Calculated properties

- Fe2Ir3RhPt3 in Cm: MACE-MPA-0 (machine-learned potential) (remark: not the ground state) speed of sound (shear waves, polycrystal) 2.698 km s⁻¹, elastic Debye temperature θD 369.0 K
- Ta4GaTe2Se2S4 in Imm2: DFT (PBEsol) speed of sound (shear waves, polycrystal) 2.066 km s⁻¹, elastic Debye temperature θD 243.9 K
- In2AlBSb4 in Cm: DFT (PBEsol) speed of sound (shear waves, polycrystal) 2.188 km s⁻¹, elastic Debye temperature θD 237.6 K
- Mg3ZnW4O16 in C2: PET-OMAD-S (machine-learned potential) speed of sound (shear waves, polycrystal) 2.875 km s⁻¹, elastic Debye temperature θD 431.4 K
- Zr4Zn2ON in Amm2: DFT (r2SCAN) speed of sound (shear waves, polycrystal) 3.473 km s⁻¹, elastic Debye temperature θD 461.0 K
- ordered Hf0.25Zr0.25Ti1.5Mn in I4/mmm: PET-OMat-S (machine-learned potential) speed of sound (shear waves, polycrystal) 2.329 km s⁻¹, elastic Debye temperature θD 313.4 K
- Ge2Sn2SeSTe2 in Pm: PET-OMAD-S (machine-learned potential) speed of sound (shear waves, polycrystal) 1.827 km s⁻¹, elastic Debye temperature θD 205.3 K
- Cu2HgSiS2Se2 in Fmm2: DFT (PBEsol) speed of sound (shear waves, polycrystal) 2.137 km s⁻¹, elastic Debye temperature θD 261.7 K
- CoCu3Au4In4 in P2/m: PET-OMat-S (machine-learned potential) speed of sound (shear waves, polycrystal) 1.789 km s⁻¹, elastic Debye temperature θD 221.9 K
- Mg3LuSc2N3O3 in C2/m: DFT (r2SCAN) speed of sound (shear waves, polycrystal) 5.125 km s⁻¹, elastic Debye temperature θD 756.5 K
- ordered Cs0.25K0.75Au in Im-3m: DFT (PBEsol) speed of sound (shear waves, polycrystal) 1.156 km s⁻¹, elastic Debye temperature θD 121.8 K
- HfZrNiGeSi in Cm: SevenNet-l3i5 (machine-learned potential) speed of sound (shear waves, polycrystal) 2.753 km s⁻¹, elastic Debye temperature θD 361.4 K
- ordered LiSrAs0.5P0.5 in Pmc2_1: PET-OMAD-S (machine-learned potential) speed of sound (shear waves, polycrystal) 2.762 km s⁻¹, elastic Debye temperature θD 325.8 K
- Nb2CrFe2Ru in C2/m: PET-OMat-S (machine-learned potential) speed of sound (shear waves, polycrystal) 2.690 km s⁻¹, elastic Debye temperature θD 373.3 K
- CrCo5Al4 in P4/mmm: DFT (PBEsol) speed of sound (shear waves, polycrystal) 3.930 km s⁻¹, elastic Debye temperature θD 581.8 K
- Hf2Zr4GaSb2 in Amm2: DFT (r2SCAN) speed of sound (shear waves, polycrystal) 2.730 km s⁻¹, elastic Debye temperature θD 324.3 K
- FePd4Co2Pt2 in C2/m: MACE-MPA-0 (machine-learned potential) speed of sound (shear waves, polycrystal) 2.424 km s⁻¹, elastic Debye temperature θD 332.9 K
- ordered CaPdSn0.5Ge1.5 in Cm: PET-MAD-S 1.6 (machine-learned potential) speed of sound (shear waves, polycrystal) 2.226 km s⁻¹, elastic Debye temperature θD 273.0 K
- Mn3Cr5Fe3Si5 in R3m: MACE-MPA-0 (machine-learned potential) speed of sound (shear waves, polycrystal) 3.553 km s⁻¹, elastic Debye temperature θD 526.4 K
- ordered Zr0.5Ti1.5CuAu3 in I4mm: PET-OMat-S (machine-learned potential) speed of sound (shear waves, polycrystal) 1.808 km s⁻¹, elastic Debye temperature θD 236.9 K
- Ag3Al2GaS6 in P31m: PET-OMAD-S (machine-learned potential) speed of sound (shear waves, polycrystal) 2.515 km s⁻¹, elastic Debye temperature θD 320.3 K
- ordered MgTe0.75S0.25 in Cm: DFT (r2SCAN) speed of sound (shear waves, polycrystal) 2.058 km s⁻¹, elastic Debye temperature θD 220.0 K
- MnCoGe in P-62m: DFT (r2SCAN) (remark: doubtful: it relaxed to a cell whose proportions differ from the given one's by over 8%) speed of sound (shear waves, polycrystal) 2.707 km s⁻¹, elastic Debye temperature θD 382.4 K
- Rb2KCu3AsP in R3m: PET-OMAD-S (machine-learned potential) speed of sound (shear waves, polycrystal) 1.291 km s⁻¹, elastic Debye temperature θD 147.7 K
- Ga3Al2N2Sb2P in Cm: PET-OMat-S (machine-learned potential) speed of sound (shear waves, polycrystal) 2.846 km s⁻¹, elastic Debye temperature θD 353.6 K
- EuSeS in Cm: PET-OMat-S (machine-learned potential) speed of sound (shear waves, polycrystal) 1.780 km s⁻¹, elastic Debye temperature θD 198.0 K
- ordered AlAs0.6Sb0.4 in Cm: DFT (PBEsol) speed of sound (shear waves, polycrystal) 2.943 km s⁻¹, elastic Debye temperature θD 332.2 K
- SiCN2 in Pmn2_1: PET-MAD-S 1.6 (machine-learned potential) speed of sound (shear waves, polycrystal) 7.019 km s⁻¹, elastic Debye temperature θD 1113 K
- Ti4Ru8SnGe3 in Pm-3m: PET-MAD-S 1.6 (machine-learned potential) speed of sound (shear waves, polycrystal) 3.531 km s⁻¹, elastic Debye temperature θD 482.0 K
- TiMoW4PtAl in Pm: EAM (force field) speed of sound (shear waves, polycrystal) 2.738 km s⁻¹, elastic Debye temperature θD 357.0 K
- Mg2Pd5Ag4Au in Cm: SevenNet-l3i5 (machine-learned potential) speed of sound (shear waves, polycrystal) 1.803 km s⁻¹, elastic Debye temperature θD 236.3 K
- Zr2TiIr2RhIn3 in Amm2: PET-MAD-S 1.6 (machine-learned potential) speed of sound (shear waves, polycrystal) 2.287 km s⁻¹, elastic Debye temperature θD 290.2 K